{"formula": "rock-salt magnesium oxide", "case": "boron-lithium pair (B_Mg–Li_Mg), defect charge 0, Cs point symmetry", "xc": "RPBE at r2SCAN's lattice", "average distance between the defect B atom and 3 neighboring O atoms [Å]": 1.417, "average distance between the defect Li atom and 2 neighboring O atoms [Å]": 1.990}